DFT results

a single Ir adatom at an A step (with a square microfacet) of Re(0001); transition-state theory on RPBE with r2SCAN+rVV10's prefactor (remark: the same calculation in r2SCAN+rVV10 missed its lab check on barriers); rate per path of descending the step by a hop (25 °C) 0.0042 s⁻¹; rate per path of descending the step by a hop (100 °C) 4.0 s⁻¹; rate per path of descending the step by a hop (250 °C) 9900 s⁻¹; rate per path of descending the step by a hop (400 °C) 750000 s⁻¹